Calculated properties

Calculations on TaRhPtZn (I-4m2) with PET-OMat-S (machine-learned potential) yield a bulk elastic modulus of 215 GPa.